{"formula": "bare MgO (100) substrate", "case": "surface O atom (bonded to 4 Mg, and to B of the adsorbate; 0.5 Å above the adsorbate-free surface's top heavy atom) beside intact adsorbed BCl3, coverage = 0.71/nm2", "xc": "r2SCAN ΔSCF on r2SCAN+rVV10 geometries", "remark": "its lab check passed, but had no case like this; a bond of the surface opens", "core-level O 1s binding energy (from the vacuum level of the adsorbate-free surface, calibrated to one measured line) [eV]": 535.89, "core-level O 1s binding-energy shift (relative to the substrate's own line) [eV]": 2.02, "initial-state part of the O 1s shift (relative to the substrate's own line) [eV]": 1.90, "final-state (screening) part of the O 1s shift (relative to the substrate's own line) [eV]": 0.12}
{"formula": "InAs (F-43m) with Sc on 6.25% of the In sites (1.1×10²¹ cm⁻³)", "case": "periodic array of neutral dopants, at the undoped r2SCAN+rVV10 lattice, no spin-orbit coupling", "xc": "DFT (r2SCAN)", "remark": "not checked against measurements", "number of free carriers per dopant in the host's bands": 0.00}